Computed values

Compound; System; Functional; Remark; Result
amorphous Ta24Ti36N40 (a-Ta24Ti36N40); melt-quenched; PBEsol; a learned potential made the glass; density of states at the Fermi energy N(EF) 0.51 states/(eV atom)
V_S–H pair near the amorphous SiO2/1L MoS2 heterointerface; 1.5 Å into the monolayer MoS2 from interface 1; HSE06+D3(BJ); one site in one model; "total spin moment in charge state 0 1 Bohr magnetons; nearest-neighbor distance of the H atom, to Mo, charge state 0 1.911 angstrom; IAO atomic charge of H for the defect in charge state 0 -0.21 e; largest Hirshfeld-projected spin on any one atom, an Mo atom, charge state 0 0.73 Bohr magnetons"